HSE06-D3(BJ)//r2SCAN+rVV10 run on amorphous HfO2 with 6.7 OH per nm², HfCl4 adsorbed on a full inhibitor layer of benzenethiol (bound by PhSH + OH* → C6H5S* + H2O; 4.2 per nm²), less one molecule per cell,, 1.19 nm² cell (remark: not checked against measurements; one patch of a glass that a learned potential made) finished: molecular ΔE_ads (negative for binding) = -1.59 eV
optB88-vdW//r2SCAN+rVV10 run on a-Si3N4 with an areal density of 4.3 per nm² for NH2 and 4.3 per nm² for NH, tricarbonyl(trimethylenemethane)ruthenium adsorbed on a full inhibitor layer of trichloro(propyl)silane (bound by Si(nPr)Cl3 + H* → SiC3H7Cl2* + HCl; 2.6 per nm²), less one molecule per cell,, 1.16 nm² surface unit cell (remark: not checked against measurements; one patch of a glass that a learned potential made; the slab has a lower form) finished: molecular ΔE_ads (negative for binding) = -0.66 eV
optB88-vdW//r2SCAN+rVV10 run on clean W(110), tricarbonyl(cycloheptatriene)molybdenum adsorbed on a full inhibitor layer of trimethoxy(propyl)silane (bound by Si(nPr)(OMe)3 → SiC5H13O2* + CH2O* + ½ H2; 2.0 per nm²), less one molecule per cell,, 1.48 nm² surface unit cell (remark: not checked against measurements; the adsorbed molecule has taken so much charge that it has all but reacted; the reference layer relaxed to a lower form) finished: molecular ΔE_ads (negative for binding) = -4.77 eV
rev-vdW-DF2//r2SCAN+rVV10 run on clean Cu(111), RuO4 adsorbed on a full inhibitor layer of methanethiol (bound by MeSH → CH3S* + ½ H2; 6.1 per nm²), 1.48 nm² surface unit cell (remark: not checked against measurements; the adsorbed precursor is ionized, so this holds only at about one per cell) finished: molecular ΔE_ads (negative for binding) = -0.81 eV
rev-vdW-DF2//r2SCAN+rVV10 run on clean Ru(0001), HfCl4 adsorbed on a full inhibitor layer of N,N-dimethylaniline (bound by PhNMe2 → C8H10N* + ½ H2; 1.9 per nm²), 1.57 nm² surface unit cell (remark: not checked against measurements) finished: molecular ΔE_ads (negative for binding) = -0.51 eV
rev-vdW-DF2//r2SCAN+rVV10 run on bare Mo(110), Mo(CO)6 adsorbed on a full inhibitor layer of pyridine (bound by pyridine → C5H4N* + ½ H2; 4.6 per nm²), 1.54 nm² cell (remark: not checked against measurements) finished: molecular ΔE_ads (negative for binding) = -0.35 eV
ωB97M-V//r2SCAN+rVV10 run on amorphous SiO2 with 4.1 OH per nm², bis(ethylcyclopentadienyl)ruthenium adsorbed on a full inhibitor layer of trimethoxy(propyl)silane (bound by Si(nPr)(OMe)3 + H* → SiC5H13O2* + CH4O; 2.8 per nm²), 1.45 nm² cell (remark: not checked against measurements; one patch of a glass that a learned potential made; the slab has a lower form) finished: molecular ΔE_ads (negative for binding) = -0.73 eV
ωB97M-V//r2SCAN+rVV10 run on amorphous Si2N2O slab bearing NH2 (1.7 nm⁻²), OH (3.4 nm⁻²) and NH (3.4 nm⁻²), tetrakis(ethylmethylamido)hafnium adsorbed, 1.18 nm² surface unit cell (remark: not checked against measurements; crowded by its periodic images; one patch of a glass that a learned potential made; the slab has a lower form) finished: molecular ΔE_ads (negative for binding) = -1.41 eV
ωB97M-V//r2SCAN+rVV10 run on hydroxylated m-ZrO2(-111) surface (4.5 bridging OH/nm²), tricarbonyl(trimethylenemethane)ruthenium adsorbed on a full inhibitor layer of acetic acid (bound by AcOH + OH* → C2H3O2* + H2O; 4.5 per nm²), 1.33 nm² surface unit cell (remark: not checked against measurements) finished: molecular ΔE_ads (negative for binding) = -0.83 eV
HSE06-D3(BJ)//r2SCAN+rVV10 run on amorphous Al2O3 with 7.2 OH per nm², Mo(CO)6 adsorbed on a full inhibitor layer of acetic acid (bound by AcOH + OH* → C2H3O2* + H2O; 5.4 per nm²), less one molecule per cell,, 1.11 nm² cell (remark: not checked against measurements; one patch of a glass that a learned potential made; the reference layer relaxed to a lower form; the slab has a lower form) finished: molecular ΔE_ads (negative for binding) = -0.74 eV
rev-vdW-DF2//r2SCAN+rVV10 run on NH2/NH3-terminated AlN(0001), with NH2 on 3/4 and NH3 on 1/4 of the topmost Al atoms, trimethoxy(propyl)silane adsorbed, 1.00 nm² surface unit cell (remark: not checked against measurements; the polar slab has an unscreened field) finished: molecular ΔE_ads (negative for binding) = -0.72 eV
r2SCAN+rVV10 run on Si0.5Ge0.5(100)-(2×1):Cl (1 Cl per dimer atom), SiHCl3 adsorbed, 1.22 nm² surface unit cell (remark: not checked against measurements; one random arrangement of the alloy) finished: molecular ΔE_ads (negative for binding) = -0.28 eV
optB88-vdW//r2SCAN+rVV10 run on TiN(100) (clean surface), RuO4 adsorbed on a full inhibitor layer of ethanol (bound by EtOH → C2H5O* + ½ H2; 6.7 per nm²), less one molecule per cell,, 1.78 nm² surface unit cell (remark: not checked against measurements) finished: molecular ΔE_ads (negative for binding) = -5.69 eV
rev-vdW-DF2//r2SCAN+rVV10 run on amorphous Ta2O5 film surface with an areal OH density of 4.7/nm², MoO2Cl2 adsorbed on a full inhibitor layer of aniline (bound by aniline + OH* → C6H6N* + H2O; 3.9 per nm²), less one molecule per cell,, 1.27 nm² surface unit cell (remark: not checked against measurements; one patch of a glass that a learned potential made; the slab has a lower form) finished: molecular ΔE_ads (negative for binding) = -0.47 eV
r2SCAN+rVV10 run on clean Co(0001), tetrakis(dimethylamido)hafnium adsorbed on a full inhibitor layer of ethanol (bound by EtOH → C2H5O* + ½ H2; 5.4 per nm²), less one molecule per cell,, 1.47 nm² surface unit cell (remark: not checked against measurements; the reference layer relaxed to a lower form) finished: molecular ΔE_ads (negative for binding) = -0.66 eV
r2SCAN+rVV10 run on Cu2O(100) with 5.6 bridging OH/nm² (model of native copper oxide), dichlorobis(cyclopentadienyl)hafnium adsorbed, 1.43 nm² surface unit cell (remark: not checked against measurements) finished: molecular ΔE_ads (negative for binding) = -1.28 eV
HSE06-D3(BJ)//r2SCAN+rVV10 run on amorphous WO3 with 4.1 OH per nm² (a model of tungsten's native oxide), MoO2Cl2 adsorbed on a full inhibitor layer of (dimethylamino)trimethylsilane (bound by SiMe3(NMe2) + H* → SiC3H9* + C2H7N; 2.7 per nm²), 1.46 nm² cell (remark: not checked against measurements; one patch of a glass that a learned potential made) finished: molecular ΔE_ads (negative for binding) = -0.56 eV
optB88-vdW//r2SCAN+rVV10 run on clean Pt(111), H2O adsorbed on a full inhibitor layer of (dimethylamino)trimethylsilane (bound by SiMe3(NMe2) → SiC5H14N* + ½ H2; 1.8 per nm²), 1.67 nm² surface unit cell (remark: r2SCAN+rVV10 missed its lab check on layers' densities and losses) finished: molecular ΔE_ads (negative for binding) = -0.36 eV
optB88-vdW//r2SCAN+rVV10 run on clean (001) surface of C54-TiSi2, MoCl5 adsorbed on a full inhibitor layer of butanethiol (bound by BuSH → C4H9S* + H*; 5.1 per nm²), less one molecule per cell,, 1.57 nm² surface unit cell (remark: not checked against measurements; includes a rearrangement of the surface; the slab has a lower form) finished: molecular ΔE_ads (negative for binding) = -1.99 eV